Task: estimate the r2SCAN+rVV10 with HSE06 band edges result for a film of lanthanum bismuthide (100) on tin dioxide (100), fit 2 (remark: this method failed a lab check: a barrier's change between two metals on one substrate).
Answer: electron barrier -0.264 eV and hole barrier 3.12 eV

In the lab, Zn on Si shows a Schottky barrier for electrons of 0.75 eV (300 K, n-type) and a Schottky barrier for holes of 0.5 eV (p-type).
Task: estimate the r2SCAN with HSE06 band edges result for the zinc/silicon(111) contact.
Answer: electron barrier 0.739 eV and hole barrier 0.380 eV

Q: What does r2SCAN+rVV10 with HSE06 band edges give for a film of silver(111) on cadmium fluoride (111) (remark: this method failed a lab check: a barrier's change between two metals on one substrate)?
A: The electron barrier is 0.500 eV and the hole barrier is 4.72 eV.

Q: What does r2SCAN with HSE06 band edges give for the tantalum disilicide/beryllium telluride (001) contact (remark: this method failed a lab check: a barrier's change between two contacts on one III–V crystal; this method failed a lab check: a barrier's change between two nitrides or other such compounds on Si or Ge)?
A: The electron barrier is 1.79 eV and the hole barrier is 0.615 eV.

Task: estimate the r2SCAN+rVV10 with HSE06 band edges result for a film of PdCoO2(01-15) on rhombohedral alumina(0001), fit 2 (remark: this method failed a lab check: a barrier's change between two metals on one substrate).
Answer: electron barrier 6.19 eV and hole barrier 2.01 eV

Q: What does r2SCAN+rVV10 with HSE06 band edges give for a film of titanium hydride (101) on AlGaN2(100) [wurtzite (11-20)], fit 4 (remark: this method failed a lab check: a barrier's change between two metals on one substrate)?
A: The electron barrier is 1.89 eV and the hole barrier is 2.50 eV.

Q: What does r2SCAN+rVV10 with HSE06 band edges give for a film of Pt2Ge(10-11) on aluminum nitride (10-10) (remark: this method failed a lab check: a barrier's change between two metals on one substrate)?
A: The electron barrier is 2.92 eV and the hole barrier is 2.73 eV.

Task: estimate the r2SCAN+rVV10 with HSE06 band edges result for cadmium(0001) on β-gallia-structured alumina(100).
Answer: electron barrier 2.43 eV

Task: estimate the r2SCAN+rVV10 with HSE06 band edges result for a film of palladium silicide (0001) on tetragonal germanium dioxide (110) (remark: this method failed a lab check: a barrier's change between two metals on one substrate).
Answer: electron barrier 0.121 eV and hole barrier 3.63 eV

Task: estimate the r2SCAN+rVV10 with HSE06 band edges result for R-3m PdCoO2(01-12) on P63/mmc AgAlO2(10-10) (remark: this method failed a lab check: a barrier's change between two metals on one substrate).
Answer: electron barrier 1.18 eV and hole barrier 1.69 eV

Q: What does r2SCAN+rVV10 with HSE06 band edges give for platinum(001) on La-terminated lanthanum oxyorthosilicate (010)?
A: The electron barrier is 3.43 eV.

Q: What does r2SCAN with HSE06 band edges give for the gold/In2AsP(001) contact (remark: this method failed a lab check: a barrier's change between two contacts on one III–V crystal; this method failed a lab check: a barrier's change between two nitrides or other such compounds on Si or Ge)?
A: The electron barrier is 0.0708 eV and the hole barrier is 0.680 eV.